{"compound": "an extra W atom in amorphous TiB2", "system": "relaxed from the largest voids, mean over sites", "method": "r2SCAN meta-GGA", "remark": "this method missed its lab check; a learned potential made the glass; the glass settled further at some sites; single hops understate the barrier to diffusion", "barrier of the easiest single hop [eV]": 2.57}